Computed values

| Formula | Symmetry | Theory | Remark | Result |
|---|---|---|---|---|
| orthorhombic BaPtInSn2 | #44 | r2SCAN+SOC | - | electronic density of states near the Fermi level (within about 0.2 eV) 0.400 states/eV per atom |
| Cd2HgZn2Se5 | R3m | Stillinger-Weber (force field) | - | atomic volume 25.6 Å3/atom |
| PdRh2Pt | I-4m2 | DFT-r2SCAN | - | phonon-limited basal-plane resistivity at 300 K 9.001 micro-ohm cm; phonon-induced electrical resistivity in the c direction at 300 K 15.98 micro-ohm cm; electron-phonon mass enhancement parameter λ 0.385; electronic MFP λ_e (T = 300 K) 5.605 nm |
| monoclinic KZrO3 | #12 | DFT-r2SCAN | - | electron effective mass m* 1.08 m₀ |
| trigonal Ti3S2Se4 | #156 | MS0 | doubtful: it includes the strain energy of another functional's geometry | formation energy per atom -1.27 eV/atom |
| triclinic NaAuHPS4 | #1 | SevenNet-l3i5 (machine-learned potential) | doubtful: the cell and its end members may not have kept one structure | energy of mixing ΔE_mix (reference states: Au2HPS4 and Na2HPS4, both in space group P1) -1.913 meV per atom |
| tetragonal MgScHf2N | #123 | DFT (LDA) | - | atomic volume 16.9 Å3/atom |
| rhombohedral CdGaSbTe | #160 | mBJ | - | electron effective mass m* 0.06 m₀ |